{"formula": "Al2AsBi", "sg": "I-42d", "xc": "DD-RSH-CAM", "computed max. energy gap near EF [eV]": 1.208, "computed occupied-unoccupied gap [eV]": 1.208}
{"formula": "Au3Cu13", "sg": "No. 38", "case": "platinum at the gold position (next to 2 Au and 10 Cu), 1 in 6", "xc": "r2SCAN", "density of states within about 0.4 eV of the Fermi energy [states/eV per atom]": 0.285}
{"formula": "Hf2TaIr5", "sg": "No. 55", "xc": "HSE06", "remark": "doubtful: it includes the strain energy of another functional's geometry", "formation enthalpy [eV/atom]": -0.96}
{"formula": "Sc2CrF8", "sg": "C2/m", "case": "(110) surface, 5.1 Å film", "xc": "PBEsol+U", "remark": "doubtful: it includes the strain energy of another functional's geometry", "surface energy [J/m2]": 0.52}
{"formula": "BeZnTe2", "sg": "No. 115", "xc": "r2SCAN", "computed max. energy gap near EF [eV]": 2.070, "computed occupied-unoccupied gap [eV]": 2.070}
{"formula": "TaWMo2N4", "sg": "No. 5", "case": "neutral interstitial nitrogen, 24-atom cell, from the pure elements", "xc": "r2SCAN", "ΔEf [eV]": 2.77}
{"formula": "rock-salt ScS", "sg": "Fm-3m", "case": "O substituting for S, 1 in 16", "xc": "r2SCAN", "lattice constant a [Å]": 5.172, "mean dopant–neighbour distance over the 6 closest atoms [Å]": 2.367, "lattice volume change on a per-atom basis [%]": -2.170}
{"formula": "Rh4Ni3Ge", "sg": "I4/mmm", "xc": "PBEsol+SOC", "density of states within about 0.2 eV of the Fermi energy [states/eV per atom]": 1.394, "largest on-site spin moment [μB]": 0.354, "magnitude of the largest atomic orbital magnetic moment [μB]": 0.028}
{"formula": "Cu3Al2Te6", "sg": "No. 146", "xc": "GAM", "remark": "doubtful: it includes the strain energy of another functional's geometry", "formation enthalpy [eV/atom]": 0.13}
{"formula": "Ag2ZnGeS4", "sg": "Pmn21", "case": "(110) surface, 10.2 Å film", "xc": "vdW-DF2", "E_vac − E_VBM [eV]": 5.76}
{"formula": "BaMg3Ga2", "sg": "No. 12", "xc": "HSE03", "density of states within about 0.4 eV of the Fermi energy [states/eV per atom]": 0.413}
{"formula": "Zr3Ti2NbN6", "sg": "No. 156", "case": "carbon at the nitrogen position (site 3 of 6), 16.7% C", "xc": "PBEsol", "density of states within about 0.4 eV of the Fermi energy [states/eV per atom]": 0.348}
{"formula": "RuPtP", "sg": "F-43m", "case": "(110) surface, 15.7 Å film", "xc": "HSE06", "remark": "doubtful", "density of states within about 0.2 eV of the Fermi energy [states/eV per atom]": 0.342}
{"formula": "Sc5Ru4Ga", "sg": "P4/mmm", "case": "(101) surface, 9.4 Å film", "xc": "vdW-DF2", "density of states within about 0.2 eV of the Fermi energy [states/eV per atom]": 0.756}
{"formula": "K2SrCd2O4", "sg": "No. 12", "xc": "DD-r²SCANH", "computed max. energy gap near EF [eV]": 3.971, "computed occupied-unoccupied gap [eV]": 3.971}
{"formula": "YLuO3", "sg": "No. 8", "case": "nitrogen at the oxygen position (site 7 of 9), 1 in 18", "xc": "HSE06", "lattice constant a [Å]": 13.85, "unit-cell parameter b [Å]": 3.445, "lattice parameter c [Å]": 8.549, "mean dopant–neighbour distance over the 4 closest atoms [Å]": 2.240, "lattice volume change on a per-atom basis [%]": 0.633}
{"formula": "Hf2Ti2C3N", "sg": "No. 166", "case": "neutral nitrogen vacancy, 32-atom cell, from the pure elements", "xc": "PET-OMAD-S (machine-learned potential)", "ΔEf [eV]": 3.21}
{"formula": "fergusonite LuNbO4", "sg": "C2/c", "xc": "HSE06", "computed max. energy gap near EF [eV]": 5.149, "computed occupied-unoccupied gap [eV]": 5.149}
{"formula": "Hf2Ir2CoNiAl2", "sg": "No. 115", "xc": "HSE06", "formation enthalpy [eV/atom]": -0.95}
{"formula": "AgCu9", "sg": "No. 47", "case": "(1 1 0)-oriented surface, 4.2 Å film", "xc": "PBEsol", "computed band-gap energy [eV]": 0.00}
{"formula": "In4BSb5", "sg": "No. 8", "case": "neutral antimony vacancy (next to 4 In), 30-atom cell", "xc": "HSE06", "density of states within about 0.4 eV of the Fermi energy [states/eV per atom]": 0.129}
{"formula": "Mg3IrCu", "sg": "No. 63", "case": "(1 0 0)-oriented surface, 8.9 Å film", "xc": "HSE06", "computed band-gap energy [eV]": 0.00}
{"formula": "Ba2Pd3In", "sg": "R-3m", "case": "neutral Pd-on-In antisite, 24-atom cell", "xc": "r²SCAN+SOC", "density of states within about 0.4 eV of the Fermi energy [states/eV per atom]": 0.419}
{"formula": "BaIrRhO6", "sg": "No. 149", "case": "neutral fluorine interstitial defect, 27-atom cell, from the pure elements", "xc": "TM", "remark": "doubtful: it includes the strain energy of another functional's geometry", "ΔEf [eV]": -1.23}
{"formula": "Ir3Zn7", "sg": "No. 12", "case": "(1 0 0)-oriented surface, 6.7 Å film", "xc": "HSE06", "density of states within about 0.2 eV of the Fermi energy [states/eV per atom]": 0.225}
{"formula": "SrLaGaO4", "sg": "No. 107", "case": "(1 0 0)-oriented surface, 7.7 Å film", "xc": "r²SCAN+D3(BJ)-ATM", "remark": "doubtful: it includes the strain energy of another functional's geometry", "surface energy [J/m2]": 1.32}
{"formula": "Sc2PdCu", "sg": "Fm-3m", "case": "neutral O interstitial, 32-atom cell, from the pure elements", "xc": "r2SCAN", "ΔEf [eV]": -4.09}
{"formula": "La6SiP2Se3", "sg": "No. 12", "xc": "r2SCAN", "density of states within about 0.4 eV of the Fermi energy [states/eV per atom]": 0.338}
{"formula": "ordered MgS0.5Te0.5", "sg": "No. 160", "case": "neutral magnesium vacancy (next to 1 S and 3 Te), 64-atom cell, from the pure elements", "xc": "r²SCAN+D3(BJ)", "ΔEf [eV]": 3.81}
{"formula": "Cu9ZnGa2", "sg": "No. 123", "case": "neutral zinc vacancy, 48-atom cell, from the pure elements", "xc": "HSE06", "remark": "doubtful: it includes the strain energy of another functional's geometry", "ΔEf [eV]": 1.23}
{"formula": "MgGaAs", "sg": "C2", "case": "(100) surface, 11.1 Å film", "xc": "HSE06", "computed lowest direct bandgap [eV]": 0.502}
{"formula": "Sc2C", "sg": "P-3m1", "xc": "r2SCAN", "density of states within about 0.4 eV of the Fermi energy [states/eV per atom]": 0.737}